Computed values

crystal, symmetry, functional, bulk modulus B0 [GPa]
SrRhSi, P4/nmm, PBEsol, 40